Calculated properties

At the r2SCAN+rVV10 level, Au2Bi3Sb [R-3] shows a shear modulus of 22 GPa and a modulus of elasticity of 61 GPa.
According to DFT-PBEsol, Hf₄GaN₂ (hafnium gallium nitride) [Cmcm, #63] has a shear modulus of 103 GPa and a modulus of elasticity of 263 GPa.